First-principles data

AlPS4 [P-42c] by rev-vdW-DF2 -> interchain binding energy 129 meV/Å, excess energy of a freestanding 1D chain over the lowest-energy crystal 129 meV/Å